DFT results

Within r2SCAN meta-GGA, K3Ta3O6(BO3)2 (P-62m) is found to have a one-dimensional rms displacement of K atoms at 0 K of 0.060 Å, a one-dimensional rms displacement of Ta atoms at 0 K of 0.027 Å, a one-dimensional rms displacement of B atoms at 0 K of 0.051 Å and a one-dimensional rms displacement of O atoms at 0 K of 0.062 Å. LiZnPO4 (Pna21) was studied in r2SCAN meta-GGA, where its vibrational frequency with the highest IR intensity equals 1012 cm-1, its absolute infrared intensity of the most intense band equals 826 km/mol, its combined IR intensity of all vibrational modes equals 3914 km/mol and its wavenumber of the highest-lying longitudinal polar phonon equals 1152 cm-1. Within r²SCAN+rVV10, SrLaAsSe (R3m, rhombohedral) (at 300 K) is found to have a 3rd-order/2nd-order force ratio in percent for thermal displacements with classical statistics of 17, a percentage of the inverse lifetime of heat-carrying phonons due to four-phonon collisions of 14 and a percentage contribution of tunneling to thermal conductivity of 1. Electrons in Ba₃SiS₅ (I4/mcm, tetragonal) was studied in HSE06+SOC, where its Seebeck coefficient (1e+18 cm⁻³ doping, 300 K) equals -529 μV/K, its Seebeck coefficient (1e+19 cm⁻³ doping, 300 K) equals -333 μV/K, its Seebeck coefficient (1e+20 cm⁻³ doping, 300 K) equals -154 μV/K and its Seebeck coefficient (1e+21 cm⁻³ doping, 300 K) equals -64 μV/K.